First-principles data

Formula & Symmetry & Case & Functional & V/N [Å³ per atom] \\
\hline
zinc blende SiGe & No. 216 & +1% uniaxial strain parallel to [111] & PET-OMAD-S (machine-learned potential) & 21.3 \\
RuCuAl$_4$ & No. 123 & -0.75% biaxial strain parallel to (110) & PET-OMAD-S (machine-learned potential) & 16.2 \\
HfMoS5 & I4mm & - & PET-MAD-S 1.6 (machine-learned potential) & 34.6 \\
Mg$_2$LaMn$_9$ & No. 194 & - & GGA-PBE & 15.1 \\